Relaxed structures from a DFT study of the gas-phase oxidative addition Ir(hfac)(CO)2 + HCl → IrH(hfac)Cl(CO)2; hfac: hexafluoroacetylacetonate

They can include metastable forms and fragments. Learned potentials proposed many of the starting structures.

A free molecule (7 C, 1 Cl, 6 F, 2 H, 1 Ir and 4 O atoms, singlet), relaxed in ωB97X-D3(BJ):
21
pbc="F F F"
Ir 0.599 1.205 -1.456
C 2.248 1.794 -2.135
O 3.242 2.177 -2.52
C 0.232 0.046 -2.923
O -0.006 -0.625 -3.805
Cl 0.909 2.65 0.339
H -0.07 2.371 -2.248
O 1.442 -0.345 -0.176
C 0.829 -0.826 0.802
C -0.515 -0.638 1.177
H -0.875 -1.131 2.075
C -1.42 0.1 0.422
O -1.239 0.764 -0.643
C -2.903 0.128 0.857
F -3.106 -0.496 2.026
F -3.653 -0.485 -0.075
F -3.329 1.389 0.977
C 1.699 -1.792 1.644
F 1.104 -2.154 2.79
F 2.872 -1.225 1.942
F 1.938 -2.908 0.931
